r2SCAN + transition-state theory with r2SCAN vibrations run on Si adatom on the C11b WSi2(110) slab terminated by a plane of Si and W atoms, bulk-terminated surface (remark: this method missed its lab check on pure metals' adatoms; this ideal face wouldn't be stable in equilibrium) finished: log10 of the defect diffusion coefficient in cm²/s at 300 °C perpendicular to [-110] = -7.9
PBEsol + transition-state theory with r2SCAN vibrations run on Al3Y [P63/mmc], Al on Y's site paired with one Y vacancy (remark: the same calculation in r2SCAN missed its lab check on diffusion in compounds) finished: log10(D_defect,c / cm² s⁻¹) at 300 °C = -24.4
r2SCAN + transition-state theory with r2SCAN vibrations run on Zr adatom on the Si-terminated C49 ZrSi2(130) surface, unreconstructed surface, lowest-energy termination (remark: this method missed its lab check on pure metals' adatoms; its lowest form is Si vacancy plus Si adatom plus Zr adatom; a lower path may exist; may depend on the cell's size; uses lower magnetic states in which it wasn't relaxed; this ideal face wouldn't be stable in equilibrium) finished: log10 of the defect diffusion coefficient in cm²/s at 300 °C perpendicular to [001] = -24.0, lg(δD) for surface mass transport, δD in cm³/s, T = 100 °C, across [001], stoichiometric crystal = -67.1, lg(δD) for surface mass transport, δD in cm³/s, T = 300 °C, across [001], stoichiometric crystal = -46.3, lg(δD) for surface mass transport, δD in cm³/s, T = 400 °C, across [001], stoichiometric crystal = -40.6